Compound	Space group	System	Method	Remark	Result
O8 Rh1 S1 Se1	Cm, #8	-	r²SCAN+D3(BJ)	-	maximum site-projected spin moment 0.564 μ_B
Ca1 Cl1 O1	-	free-standing 2D crystal	r²SCAN+D3(BJ)-ATM	-	CBM depth below vacuum 3.88 eV
SrCaMnBiO6	Cm	-	AM05	doubtful: it includes the strain energy of another functional's geometry	E_mix (ref. Ca2MnBiO6 and Sr2MnBiO6, both C2/m) 5.245 meV/atom
Au4 Ge1 Mg5	P4/mmm, #123	Vac_{Mg}× (site 2 of 3), 40-atom cell, chemical potentials of the pure elements	r²SCAN+SOC	doubtful: it includes the strain energy of another functional's geometry	formation energy E_f 1.74 eV
Ir3Co	P-6m2	-	rMS-RPBEl	-	average DOS within approximately ±0.4 eV of the Fermi level 1.074 states/eV per atom; spin polarisation in the vicinity of the Fermi level 0.78 %; maximum site-projected spin moment 1.931 μ_B
CaHfCu4Al2	P-6m2	Ti substituting for Hf, 1 in 4	r²SCAN+SOC	-	average DOS within approximately ±0.4 eV of the Fermi level 0.422 states/eV per atom
Au1 Co1 Sn2	P-3m1, #164	-	DFT-PBEsol	-	K0 121 GPa
InSbSe3	-	Ti substituting for In in a sheet, 1 in 4	hybrid DFT (HSE06)	doubtful	CBM depth below vacuum 4.81 eV
Al1 Zn7	I4/mmm, #139	(100) slab, slab thickness = 3.9 Å	HISS	-	calculated band-gap energy 0.00 eV
Lu1 O4 V1	C2/c, #15	Te_{V}, sublattice concentration 1/4	DFT-PBEsol	-	total magnetization of the cell 1 μ_B; maximum site-projected spin moment 0.186 μ_B
Al1 Cd1 Cu1 S3	Cm, #8	Vac_{S}× (next to 1 Al, 2 Cd and 1 Cu), 36-atom cell, chemical potentials of the pure elements	optB88-vdW	doubtful: it includes the strain energy of another functional's geometry	formation energy E_f 2.51 eV
Mg2CdZn2Te5	I-4m2	(100) surface, 8.9 Å film	DFT-PBEsol	-	surface energy 0.31 J/m2
Co2PtNi4	Imm2	(010) surface, 3.5 Å film	DFT-PBEsol	-	net magnetization 1.02 Bohr magnetons per atom
ScNiC2	P4/nmm	(100) surface, 10.0 Å film	DFT (r2SCAN)	-	work function φ 3.72 eV
Al6 Co1 Ge2	P31m, #157	Vac_{Ge}×, 27-atom cell, chemical potentials of the pure elements	hybrid DFT (HSE06)	doubtful: it includes the strain energy of another functional's geometry	formation energy E_f 1.50 eV
Cd1 Hg2 O6 Se1	P-1, #2	-	mBEEF	doubtful: it includes the strain energy of another functional's geometry	formation energy -0.82 eV per atom
Al5 Rh1 Zr1	P4/mmm, #123	-	hybrid DFT (HSE06)	-	formation energy -0.76 eV per atom
MgZr2Mo	P4/mmm	(110) surface, 4.8 Å film	r²SCAN+SOC	-	calculated band-gap energy 0.00 eV
Al2 As5 Ga4 P1	P1, #1	H_{i}×, 24-atom cell, chemical potentials of the pure elements	DFT (r2SCAN)	-	formation energy E_f 1.89 eV
Co3Al	P-6m2	(11-20) surface, 7.7 Å film	MS-PBEl	-	calculated band-gap energy 0.00 eV
In8P7N	P3m1	-	DFT (r2SCAN)	-	volumetric mass density 4.925 g cm⁻³; mean NN distance 2.431 Å; unit-cell edge length a 8.177 Å; lattice constant c 6.692 Å; average nearest-neighbor distance around N (CN = 4) 2.241 Å; average nearest-neighbor distance around P (CN = 4) 2.550 Å
Al4 La1 Lu3 O12	Im-3m, #229	-	hybrid DFT (HSE06)	-	conduction-band effective mass 0.45 m0
CsC2N2I3	Pmmn	O substituting for N, 1 in 8	hybrid DFT (HSE06)	doubtful: it includes the strain energy of another functional's geometry	substitutional energy -1.57 eV
Ru5 Sn7	I4mm, #107	Bi_{Sn} (site 3 of 3), 4.76% Bi doping	DFT (r2SCAN)	doubtful: the average over energy may be far from the value at the Fermi level itself, and can even change the other way	average DOS within approximately ±0.4 eV of the Fermi level 0.664 states/eV per atom
As3 Ca1 Sr1 Zn2	P-1, #2	Ca_{Sr}×, 28-atom cell, chemical potentials of the pure elements	PET-OMat-S+D3(BJ) (machine-learned potential)	-	formation energy E_f 0.14 eV
Co1 Se1	P-3m1, #164	H_{i}×, 36-atom host supercell, Co-rich regime	PET-OMat-S (machine-learned potential)	doubtful: it includes the strain energy of another functional's geometry	formation energy E_f 0.59 eV
Fe3Co2Si3	Cmmm	-	DFT (r2SCAN)	-	net magnetization 0.76 Bohr magnetons per atom
Co1 Mn1 Pt1 Ti1	F-43m, #216	Nb_{Ti}, sublattice concentration 1/8	DFT-PBEsol	-	unit-cell edge length a 6.024 Å; average distance from the dopant site to its 8 nearest neighbors 2.639 Å; relative change in mean atomic volume 0.689 %
La4 P2 Sb1 Se1	P2/m, #10	As_{P} (site 1 of 2), sublattice concentration 1/8	hybrid DFT (HSE06)	-	substitutional energy -0.03 eV
Mo1 Pd5	Cmmm, #65	Vac_{Mo}×, 36-atom simulation cell	DFT-PBEsol	-	average DOS within approximately ±0.4 eV of the Fermi level 0.987 states/eV per atom
Cu1 Pt2	-	thin film exposing the (001) face, slab thickness of about 11 Å	vdW-DF3-opt1	-	average DOS within approximately ±0.2 eV of the Fermi level 1.429 states/eV per atom
As2 Ba1 Ge2	P42mc, #105	Te_{As}, sublattice concentration 1/16	MACE-MPA-0 (machine-learned potential)	-	substitutional energy -0.27 eV